Formula; System; Method; Remark; Molecular adsorption energy (negative if bound) [eV]
methylated amorphous SiO2 (a model of SiOCH), with 2.8 Si-CH3 and 1.4 OH per nm²; N,N-dimethylaniline adsorbed, 1.45 nm² cell; optB88-vdW//r²SCAN+rVV10; "not checked against measurements; one patch of a glass that a learned potential made; the slab may have a lower form"; -1.11
bare W(110) surface; "MoOF4 adsorbed on a full inhibitor layer of acetic acid (bound by AcOH → C2H3O2* + ½ H2; 7.4 per nm²), cell footprint 1.48 nm²"; optB88-vdW//r²SCAN+rVV10; "not checked against measurements; the adsorbed precursor is ionized, so this holds only at about one per cell"; -1.42